Calculated properties

PBEsol gives U2N2Te [P-3m1] a frequency of the lowest Γ-point optical mode (negative values denote imaginary frequencies) of 101.7 cm^-1.
AM05 gives monoclinic VBa2O3 [C2/m] (remark: doubtful: it includes the strain energy of another functional's geometry) a formation energy from the elements of -2.2 eV/atom.
MS-PBEl gives hexagonal NbHf3Se8 [P-6m2] (on the lattice of Mo3NbSe8) a theoretical bandgap of 0.0 eV.
r2SCAN predicts that Cs2K2ZrSe4 [C222] has an electron effective mass m* of 0.57 m₀.
HISS predicts that triclinic CH3N3O2Se [P-1] (-0.8% biaxial strain in the (010) plane) has a theoretical lowest direct bandgap of 5.892 eV.
PBEsol predicts that monoclinic CuNi [C2] (remark: doubtful) has a degree of spin polarisation around EF of -32.22 %.
HSE06 predicts that KAlSe2 [I4/mcm] (+1.2% biaxial strain in the (001) plane) has a theoretical lowest direct bandgap of 3.941 eV, a median ħω of optical transitions of 7.226 eV, an E(ε) − E(0) of 1.147 meV atom⁻¹ and an average of the two in-plane principal stresses (tension taken as positive) of 0.594 GPa.
HSE06 predicts that rhombohedral cadmium sulfide [R3m] has an a of 4.169 Å, a length of lattice vector c of 50.90 Å, a mass per unit volume of 4.696 g/cm^3, a mean distance to the closest neighbouring atom of 2.549 Å, a minimum distance from S to its nearest neighbors of 2.548 Å and a longest center-to-vertex distance in the S coordination polyhedron of 2.556 Å. Experimentally, CdS (greenockite, hexagonal, P63mc) has a density of 4.82 g/cm³.